First-principles data

trigonal TiWP2 [P-3m1, No. 164] | PBEsol | bulk resistivity at room temperature: 29.9 μΩ·cm
trigonal Ti3Cu2Al3 [P3m1, No. 156] | PBEsol (remark: without LO-TO splitting) | highest phonon wavenumber at q = 0 (without LO–TO splitting): 341 1/cm